Simulation summary

We ran HSE06 ΔSCF on an O atom (bonded to 2 Si at 1.62 Å with an angle of 144°; 5.5 Å into the amorphous SiO2 from the interface) in a stack of model 2 of the SiO2/Si(111) interface (remark: atoms' shifts narrowly missed their lab check; one small model of the interface) and found that its O 1s core-electron binding energy shift (ΔCEBE), with the a-SiO2 interior average set to zero is 0.08 eV.

We ran rev-vdW-DF2 on the reaction CH2N* → CH2* + N* on Si-terminated tetragonal WSi2(112) (remark: not checked against measurements; the surface itself rearranges) and found that its ΔE_rxn (species adsorbed separately) is -0.44 eV.

When zinc blende GaN with Ca on 8.33% of the cation sites and Ti on 8.33% of the cation sites (stress-free, one quasi-random Ga40Ca4Ti4N48 cell) is calculated with DFT-LDA (remark: not checked against measurements), the lattice constant a is 4.520 angstrom.

We ran RPBE ΔSCF on r²SCAN+rVV10 geometries on a surface Al atom (bonded to 6 Ru and 4 Al, and to N of the adsorbate; level with the adsorbate-free surface's top heavy atom) beside intact adsorbed pyrrole on clean (110) surface of RuAl (adsorbate coverage of 1.00 per nm²) (remark: its lab check passed, but had no case like this; its calibration, in a metal, may not carry over) and found that its BE(Al 2p3/2) relative to the Fermi edge with single-line experimental calibration is 72.32 eV.

We ran PBEsol ΔSCF on r²SCAN+rVV10 geometries on a Zr atom (bonded to 4 Cl, and to 2 O of the surface) of intact adsorbed ZrCl4 on amorphous SiO2 with 4.1 OH per nm² (coverage 0.69 per nm²) (remark: not checked against measurements; one small patch, and a learned potential made the glass; the surface is metastable, as it has a lower form; less sure for a transition metal in a compound) and found that its XPS chemical shift of Zr 3d5/2 vs. Zr bonded to 4 Cl in ZrCl4(g) is -1.25 eV.

We ran r²SCAN-D4//ωB97X-D3(BJ) on gaseous MoOCl(NH2) (name: amidochlorooxomolybdenum) (remark: the singlet is spin-contaminated, so the true gap may differ much; a ground state's spin is unsure) and found that its electronic energy of the singlet state with respect to the triplet state is 0.09 eV.

We ran PBE0-D3(BJ)//ωB97X-D3(BJ) on the F⁻ + Cl channel in DEA to gaseous ClF (remark: not checked against measurements) and found that its thermodynamic energy threshold E_thr at 0 K is -0.68 eV.

We ran r²SCAN on GaAs:S (F-43m, N_S = 8.1×10²⁰ cm⁻³, 3.7% of As sites) (periodic dopants in charge state q = 0, undoped lattice parameters from r2SCAN, w/o SOC) (remark: not checked against measurements; the Fermi level is uncertain; the sampled k-points may miss some valleys) and found that its electron Fermi energy referenced to the conduction band edge is 0.911 eV.

When an In atom (bonded to 5 O; to 6 O without the defect; 2.61 Å from the defect) at an O vacancy (charge +2; the missing O was bonded to 2 In and 1 Ga; nearest metals Ga at 2.2 Å, In at 2.5 Å, In at 2.6 Å, Ga at 3.1 Å and In at 3.4 Å) in amorphous In-Ga-Zn oxide (In:Ga:Zn = 1:4:1) is calculated with HSE06 on r²SCAN geometries (remark: such values missed their lab check, which had only other elements; a learned potential made the glass), the ¹¹⁵In quadrupolar coupling constant C_Q is -91 MHz.

We ran ωB97X-D3(BJ) on gaseous Ta(NtBu)Br2 (name: dibromo(tert-butylimido)tantalum) and found that its Ta–N separation is 1.741 angstrom, its Ta–Br distance (center to ligand) is 2.452 angstrom, its θ_Br-Ta-Br is 134 ° and its angle between the Ta–Br and Ta–N bonds is 113 °.

We ran optB88-vdW//r²SCAN+rVV10 on the reaction [C2H3O2]* + Ru(tmm)(CO)3 → [C2H3O2]Ru(tmm)(CO)2* + CO (Ru(tmm)(CO)3 = tricarbonyl(trimethylenemethane)ruthenium) at a full inhibitor layer of acetic acid (bound by AcOH + OH* → C2H3O2* + H2O; 3.9 per nm²) on amorphous Ta2O5 with 4.7 OH per nm² (1.27 nm² cell) (remark: not checked against measurements; from a constrained structure, not a true saddle; one patch of a glass that a learned potential made; the slab has a lower form) and found that its ETS relative to the separated reactants is 0.85 eV and its surface reaction barrier starting from the adsorbed state is 1.87 eV.

We ran optB88-vdW//rev-vdW-DF2 on N2H4(ads) → 2 NH2(ads) on Ir(111) with 13.6 preadsorbed F atoms per nm² (1.03 nm² surface supercell) (remark: the same calculation in rev-vdW-DF2 missed its lab check on clean surfaces' barriers; no saddle, and the path may rise further) and found that its peak energy of the proposed reaction pathway with respect to the adsorbed reactant is 0.81 eV and its highest energy on the proposed pathway, referenced to products adsorbed on separate slabs is 0.60 eV.